Computed values

GaMe3 adsorbed on fluorinated anatase TiO2(101), with 5.2 terminal F and 5.2 bridging F per nm², non-dissociative adsorption, θ = 0.86 nm⁻² / r²SCAN+rVV10 (remark: the gap nearly closes, so it's sensitive to the cell and method) / min. d(Ga–F), adsorbate Ga to surface F 2.28 angstrom / maximum change in Ga–C bond length upon adsorption 0.025 angstrom